First-principles data

When ordered Sn1.5Ge0.5C (space group C2221) is calculated with MACE-MPA-0 (machine-learned potential), the formation enthalpy is 0.62 eV/atom.
We ran PET-OMat-S (machine-learned potential) on Fe3Co (space group P4/mmm) and found that its formation enthalpy is -0.04 eV/atom.
When ZrCd3 (space group Pm-3m) is calculated with DFT-LDA, the formation enthalpy is -0.17 eV/atom.
We ran optB88-vdW on Pt5Te4 (space group P21/c) (remark: doubtful: it includes the strain energy of another functional's geometry) and found that its formation enthalpy is -0.13 eV/atom.
When NaBiHf2O6 (space group P4/mmm) is calculated with r2SCAN meta-GGA (remark: doubtful: it includes the strain energy of another functional's geometry), the formation enthalpy is -2.73 eV/atom.
When YNbC2 (space group R-3m) is calculated with DFT (PBEsol), the formation enthalpy is -0.51 eV/atom.
When RhCo (space group Pm-3m) is calculated with rSCAN (remark: doubtful: it includes the strain energy of another functional's geometry), the formation enthalpy is 0.00 eV/atom.
When PbSiSe3 (space group R3m) is calculated with DFT-LDA (remark: doubtful: it includes the strain energy of another functional's geometry), the formation enthalpy is -0.25 eV/atom.
When Ta2Se5 (space group Cmmm) is calculated with DFT (PBE), the formation enthalpy is -0.39 eV/atom.
When ordered Ge1.5Sn1.5N4 (space group Imm2) is calculated with DFT (PBE), the formation enthalpy is 0.22 eV/atom.
We ran DFT-LDA on IrNiSi4 (space group C2/m) and found that its formation enthalpy is -0.53 eV/atom.
When CrGeO4 (space group Cmmm) is calculated with revPBE (remark: doubtful: it includes the strain energy of another functional's geometry), the formation enthalpy is -1.58 eV/atom.
We ran MACE-MPA-0 (machine-learned potential) on GaB3N2Sb2 (space group Pmm2) (remark: doubtful: it includes the strain energy of another functional's geometry) and found that its formation enthalpy is 0.43 eV/atom.
We ran r2SCAN meta-GGA on phenacite-type Ge3N4 (remark: doubtful: it includes the strain energy of another functional's geometry) and found that its formation enthalpy is -0.17 eV/atom. Measurements on Ge3N4 (phase not stated) find a formation enthalpy of -15.1 kcal/mol (298 K).
When GaAlBN3 (space group P3m1) is calculated with MACE-MPA-0 (machine-learned potential), the formation enthalpy is -0.74 eV/atom.
When TiTaW2Mo4 (space group P4/mmm) is calculated with PET-OMAD-S (machine-learned potential), the formation enthalpy is -0.13 eV/atom.